At the r²SCAN level, HfZr2SnC4 (space group P3m1) shows a conduction-band effective mass of 0.55 m0.
At the SOGGA level, CaSn2Br6 (space group R-3m, #166) shows a conduction-band effective mass of 0.41 m0.
According to r2SCAN+rVV10, Pb3Sn2SeTe4 (space group I4mm, #107) (remark: doubtful: the gap is so narrow that the bands may be inverted) has a conduction-band effective mass of 0.23 m0.
At the LDA level, Sr2ZnO3 (space group Immm, #71) shows a conduction-band effective mass of 0.58 m0.
According to r²SCAN, Y4Te3S4 (space group C2/m) has a conduction-band effective mass of 0.38 m0.
At the PBEsol level, Ga6AlN7 (space group R3m, #160) shows a conduction-band effective mass of 0.18 m0.
At the r2SCAN+SOC level, Tl2HSI (space group P4mm, #99) shows a conduction-band effective mass of 0.35 m0.
At the HISS+SOC level, Pb3Hg2Se3Te2 (space group Cm, #8) (remark: doubtful: it relaxed to a cell whose proportions differ from the given one's by over 8%) shows a conduction-band effective mass of 0.31 m0.
At the r²SCAN level, NbRhSi (space group F-43m, #216) shows a conduction-band effective mass of 0.20 m0.
At the r2SCAN+rVV10 level, ScAgZrS4 (space group Imma) shows a conduction-band effective mass of 0.34 m0.
At the MVS level, Hg3ZnSTe3 (space group R3m, #160) shows a conduction-band effective mass of 0.12 m0.
At the r²SCAN level, Sr2Hf2ZrO8 (space group C2/m, #12) shows a conduction-band effective mass of 1.20 m0.
According to optB88-vdW, HfZrSn2S8 (space group Cm, #8) (remark: doubtful) has a conduction-band effective mass of 0.59 m0.
According to r²SCAN, MgIn2GeN4 (space group I-4) has a conduction-band effective mass of 0.14 m0.
At the TM level, HgMg3Te3Se (space group Pm, #6) shows a conduction-band effective mass of 0.13 m0.
At the r²SCAN level, AgIn2PS2 (space group I-4m2, #119) shows a conduction-band effective mass of 0.10 m0.
According to HSE06, SbInO3 (space group Pnma, #62) has a conduction-band effective mass of 0.67 m0.
According to AM05, HgZn4S5 (space group I-4m2, #119) has a conduction-band effective mass of 0.15 m0.
At the SCAN+rVV10 level, Cd2Ga2O5 (space group R3m, #160) (remark: doubtful: the gap is so narrow that the bands may be inverted) shows a conduction-band effective mass of 0.13 m0.
According to TM, Ag2PbSnCl6 (space group R3, #146) (remark: doubtful: it relaxed to a cell whose proportions differ from the given one's by over 8%) has a conduction-band effective mass of 1.08 m0.
At the r²SCAN level, Zn3Cd2HgTe6 (space group P3m1, #156) shows a conduction-band effective mass of 0.08 m0.
According to r²SCAN, ZnCdAs2O7 (space group Cc, #9) has a conduction-band effective mass of 0.31 m0.
According to r²SCAN, PbLaAgSeTe2 (space group Cmcm) has a conduction-band effective mass of 0.29 m0.
According to MGGAC, SrCaNCl (space group P-6m2, #187) has a conduction-band effective mass of 0.72 m0.